DFT results

| Compound | Space group | Case | Method | Remark | Electron effective mass [m0] |
|---|---|---|---|---|---|
| Na2Li2TaNb3O12 | #146 | - | DFT-PBEsol | - | 1.19 |
| NaBiZrTiO6 | #8 | - | revPBE | doubtful | 2.64 |
| CdPSe3 | R-3 | sheet, 2 layers | LAK | - | 0.18 |
| WMo2S2Se4 | #8 | - | PBE+D3(BJ) | doubtful | 0.57 |